DFT results

HSE06 on r2SCAN geometries run on amorphous indium gallium zinc oxide with an atomic ratio of In:Ga:Zn = 4:1:1, O atom (bonded to 3 In; 2.53 Å from the defect) at interstitial H (charge -1; as H on metal; nearest metals In at 1.9 Å, In at 2.2 Å, In at 2.5 Å, In at 2.6 Å and Zn at 3.2 Å) (remark: such values missed their lab check; a learned potential made the glass; usually not the lowest form at this charge; includes a lasting rearrangement of the glass) finished: ¹⁷O C_Q = 4.75 MHz
GGA-PBEsol run on B segregant at the O-terminated Mo(110)/SiO₂(0001) coincidence interface (SiO₂ as α-quartz), Γ = 1/1.19 atoms/nm², 17:6 interface supercell, twisted by 4.7°, SiO₂ lattice strained -0.9% and -4.3% (remark: not checked against measurements; an idealized interface, with no sites tried inside the SiO2; the partner has distorted) finished: segregation energy at the most stable site, relative to an interstitial site in bulk Mo (negative = favorable segregation) = -1.94 eV
r2SCAN+rVV10//rev-vdW-DF2 run on CHCHC on Rh(111) (remark: the same calculation in rev-vdW-DF2 missed its lab check; the slab's lower magnetic state isn't used) finished: energy of formation from CH₄(g) and H₂(g) = 3.33 eV
r2SCAN+rVV10 run on GaEt3 adsorbed on hydroxylated α-Al2O3(0001), with 15.3 bridging OH per nm², adsorbed as the whole molecule, 0.73 per square nanometre (remark: not checked against measurements) finished: adsorption energy, defined as E(adsorbate/surface) − E(surface) − E(free adsorbate) = -1.29 eV
B3LYP-D4/C-PCM with 12 explicit outer waters run on aqueous C6H8N3O2⁻, singlet, protonated at ring N; ligand, in any protonation state: L-histidinate finished: mean number of H-bonds donated by the solute to the outer waters = 1, average number of H-bonds accepted from outer-shell waters = 7.3
r²SCAN run on Zn-Zr co-doped wurtzite GaN with 16.7% Zn and 16.7% Zr on the cation sites, zero pressure, one Ga₃₂Zn₈Zr₈N₄₈ SQS, single-domain state (remark: not checked against measurements) finished: elastic modulus C11 = 290 GPa, elastic modulus C12 = 133 GPa, elastic modulus C13 = 112 GPa, elastic modulus C33 = 267 GPa, elastic modulus C44 = 76 GPa
CCSD(T)//ωB97X-D3(BJ) run on gas-phase dissociative ionization e⁻ + TeCl(NMe2) → Te(NMe2)⁺ + Cl + 2 e⁻ (remark: not checked against measurements) finished: thermodynamic threshold energy at 0 K = 10.08 eV
PBEsol on HSE06 geometries run on w-aluminum nitride, Vac_N defect, Q = 0, S = 1/2, point group ~Cs finished: summed spin population Σρ(Al) = 0.71 electrons, summed spin population Σρ(N) = 0.29 electrons